{"compound": "Mn5FeSn2", "space_group": "Amm2", "system": "+2.4% (010) biaxial strain, out-of-plane dimension fixed", "method": "rev-vdW-DF2", "D(E) averaged from about 0.2 eV below to about 0.2 eV above EF [states/eV per atom]": 0.967, "spin polarization near EF [%]": 8.53, "maximum site-projected spin moment [Bohr magnetons]": 1.877}